Within r2SCAN, TaNbCr₂Mo₈ (space group No. 12) is found to have a longitudinal speed of sound in a polycrystal of 6.221 km/s, a transverse speed of sound in a polycrystal of 3.280 km/s and an elastic Debye temperature of 439.5 K.
Within PBEsol, the point defect Ni_Si in monoclinic distrontium silicate (site fraction 1/4) is found to have a substitution energy of 8.66 eV.
Within PBEsol, the (110) surface of Ir5Rh (space group Amm2) (5.8 Å film) is found to have a work function of 5.15 eV.
manganese(II) dicyanamide (space group No. 136) was studied in HSEsol (remark: not the ground state), where its calculated widest gap near the Fermi level equals 4.468 eV, its calculated gap between filled and empty levels equals 4.468 eV, its shear modulus (Hill average) equals 8.55 GPa, its Young's modulus (Hill average) equals 23.55 GPa, its elastic constant C11 equals 23.65 GPa and its elastic constant C12 equals 21.49 GPa.
A neutral Pd-on-Y antisite in LaYPd2 (space group P4/mmm) (32-atom cell, from the pure elements) was studied in HSE06 (remark: doubtful: it includes the strain energy of another functional's geometry), where its formation energy equals 0.50 eV.
Within PBEsol, YPd₃AuB (space group No. 162) is found to have a density of states within about 0.4 eV of the Fermi level of 0.373 states/eV per atom.
ordered Mo₀.₂₅W₀.₇₅Pt₂ (space group No. 12) was studied in PET-OMAD-S (machine-learned potential), where its shear modulus (Hill average) equals 135.2 GPa, its Young's modulus (Hill average) equals 352.0 GPa, its highest zone-centre vibration of the computed cell equals 207.0 cm⁻¹, its energy of mixing from WPt2 and MoPt2 in the Immm structure equals -0.005 meV/atom, its Poisson's ratio (Hill average) equals 0.301 and its longitudinal speed of sound in a polycrystal equals 4.823 km/s.
Within r2SCAN-L, the point defect I_S (site 1 of 4) in 6R-tantalum(IV) sulfide (with 6.25% iodine) (remark: doubtful: the cells may differ in a second way, such as a distortion that only some of them made, so their differences needn't come from the stated change) is found to have a density of states within about 0.4 eV of the Fermi level of 0.555 states/eV per atom.
Within r2SCAN+SOC, the (010) face of Hf₃ZrC₂N₂ (space group No. 12) (d_slab = 6.5 Å) is found to have a work function of 3.28 eV.
Within r2SCAN, SrHfPd2 (space group P4/mmm) is found to have a density of states within about 0.4 eV of the Fermi level of 0.564 states/eV per atom.
Within PBEsol, the (110) face of LaNb₂O₆ (space group No. 12) (d_slab = 7.3 Å) is found to have an electron affinity of 3.40 eV.
FeCo₁₄Ge (space group No. 123) was studied in PBEsol, where its density of states within about 0.4 eV of the Fermi level equals 1.224 states/eV per atom, its spin polarisation near the Fermi level equals -49.82 % and its largest spin moment on one atom equals 2.437 μB.